Ti2Zr2C3 [C2/m, No. 12], (101)-oriented surface | the study of adsorption in HSE06 (starting from r2SCAN's structures) | Ead of H using HSE06: -0.99 eV | Ead of N using HSE06: -2.46 eV | E_ads(H) − E_ads(N) (HSE06): 1.469 eV
In2Hf6N [P-3m1, No. 164], (10-10)-oriented surface | the study of adsorption in HSE06 (starting from r2SCAN's structures) | Ead of H using HSE06: -1.09 eV | Ead of N using HSE06: -3.00 eV | E_ads(H) − E_ads(N) (HSE06): 1.91 eV